Calculated properties

zinc blende CdTe (F-43m), As_Te–As_Te center, charge +2, atom: Cd with 1 As at 2.63 Å and 3 Te at 2.73 to 3.23 Å, 2.6 Å from the defect
functional: PBEsol ΔSCF on r2SCAN geometries
remark: such values missed their lab check, which had only other elements
change in cadmium 3d binding energy from its perfect-crystal value: 0.60 eV